{"compound": "orthorhombic GeSi3Sn2", "space_group": "Imm2", "system": "+1% uniaxial strain along [010]", "method": "PET-OMat-S (machine-learned potential)", "volume [Å³/atom]": 25.9}
{"compound": "orthorhombic Hf6N8TaZr", "space_group": "Fmm2", "system": "+1% biaxial strain in the (100) plane", "method": "GGA-PBEsol", "volume [Å³/atom]": 11.4}
{"compound": "V6As5P", "space_group": "P-62m", "method": "SevenNet-0 (machine-learned potential)", "volume [Å³/atom]": 15.0}
{"compound": "monoclinic ordered Mg0.5Zn0.5O", "space_group": "Cm", "system": "-0.75% biaxial strain in the (001) plane", "method": "GGA-PBEsol", "volume [Å³/atom]": 11.8}
{"compound": "trigonal ordered ReS0.5Se1.5", "space_group": "P-3m1", "method": "PBE+D3(BJ)", "volume [Å³/atom]": 18.4}
{"compound": "trigonal In4SSe2Te", "space_group": "P3m1", "method": "LDA", "volume [Å³/atom]": 28.2}
{"compound": "monoclinic CdSe5Sn3Zn", "space_group": "Cm", "method": "LDA", "volume [Å³/atom]": 23.9}
{"compound": "Pb2CaI6", "space_group": "P3m1", "method": "PBEsol+D3", "volume [Å³/atom]": 38.1}